Crystal	Symmetry	Theory	Energy at which direct absorption first reaches 1 per micrometre [eV]	Computed excess of the optical onset over the energy gap [eV]	Energy at which direct absorption first reaches 10 per micrometre [eV]	α_dir(589 nm) [per μm]	η_max of an ideal 0.5 μm thick solar cell (direct transitions only) [%]
Cs₃LaY₂S₆	C2/m	r²SCAN+rVV10 shifted to the HSE06 gap	3.57	0.41	3.76	0.00	1.0
BaFe₂(SeO₃)₄	P2/c	r²SCAN+U shifted to the HSE06 gap	3.60	0.09	3.89	0.00	0.9